{"compound": "Ba2 Cu1 S3", "space_group": "P-6", "system": "in the Ba2CuSe3 lattice", "method": "PW91", "density of states within about 0.2 eV of the Fermi level [states/eV per atom]": 0.750, "spin polarisation near the Fermi level [%]": -46.28, "largest spin moment on one atom [μB]": 0.308}